DFT results

t-phase Hf0.5Zr0.5O2 (P42/nmc) doped with 12.5% Ta (cation-site basis) and 6.25% N (anion-site basis), stress-free, Hf14Zr14Ta4O60N4 SQS supercell, one configuration / r²SCAN+rVV10 / effective coordination number of O 3.2 / average length of bonds to O 2.129 angstrom / effective coordination number of N 3.0 / average length of bonds to N 2.056 angstrom
hydrogen-passivated silicon (110) surface outside the reaction site, reaction Ge2H6(g) → Ge2H5* + H* (dissociative adsorption) at two top atoms that face each other across a trough (bare Si and bare Si), A = 1.25 nm² per surface cell / rev-vdW-DF2//r²SCAN+rVV10 (remark: r2SCAN+rVV10 missed its lab check on barriers; a barrierless path may exist) / activation barrier from the adsorbed state 0.04 eV / relative energy of the transition state (zero = separated reactants) -0.46 eV / backward reaction barrier 2.17 eV / overall reaction barrier, maximum energy rise from any state to a subsequent state 0.04 eV
bare tetragonal SrTiO3(001), TiO2-ended, ordered monolayer of the phosphonic acid C12H27O3P (R-PO(OH)2 → RPO3H* + H*, R = dodecyl, H* on a surface anion), molecular coverage 3.3 nm⁻², 1 per periodic cell / rev-vdW-DF2 (remark: this kind of calculation missed its lab check) / z_max(molecules) − z_max(uncoated surface), excluding H atoms 11.8 angstrom
a free-standing (001) film of 6 cation layers cut from tetragonal (P42/nmc) Hf0.5Zr0.5O2, indexed on a 3.6 × 3.6 × 5.2 Å cell, Hf and Zr in alternate planes, with 2 × (O added as a peroxide) on each face per 26 Å² cell / HSE06 on r²SCAN+rVV10 geometries (remark: not checked against measurements; the bare film is only metastable; it may have no barrier to the lower form; only metastable) / reaction energy per O added to the bare film as a peroxide from O2 (negative if favourable) 0.514 eV / ionization potential change ΔI compared with the bare slab (bulk valence band top to vacuum level, both faces averaged) 1.30 eV
gaseous MnCp(CO)2(PF3), name: dicarbonyl(cyclopentadienyl)(trifluorophosphine)manganese / ωB97M-V//ωB97X-D3(BJ) / change in cation energy upon geometry optimization from the neutral structure -0.51 eV
O vacancy with 2 H atoms added near the interface between Al2O3 and cation-terminated In0.5Ga0.5As(001), 0.1 Å into the In0.5Ga0.5As from interface 1, its upper cation-terminated (001) face against Al2O3 / HSE06 (remark: one site in one model) / net spin magnetic moment in charge state +1 1 μ_B / Hirshfeld spin population of the most spin-polarized atom, In, charge state +1 0.32 μ_B
wurtzite GaN (P63mc, hexagonal), Fe at the Ga position paired with Li at the Ga position (Fe_Ga–Li_Ga), charge +1, spin 3, about Cs symmetry, nucleus: Li with 4 N at 1.97 to 2.20 Å, part of the defect, 3.09 Å from the atom with the most spin / HSE06 (remark: may be spin-contaminated) / smallest-magnitude principal value of the ⁷Li hyperfine tensor 0.25 MHz / A(⁷Li) principal value (middle in magnitude) 1.28 MHz / largest-magnitude principal value of the ⁷Li hyperfine tensor 1.69 MHz
N-covered Ag(111) at a coverage of 6.9 N atoms/nm², starting from the clean surface, reaction 1/2 N2(g) → N(surface), surface area of 0.86 nm² per cell / rev-vdW-DF2//r²SCAN+rVV10 (remark: r2SCAN+rVV10 missed its lab check; a rebuilt layer, which a real surface needn't reach) / average reaction energy from zero to this coverage 2.48 eV / mean reaction energy between 4.6 nm⁻² and this coverage 2.14 eV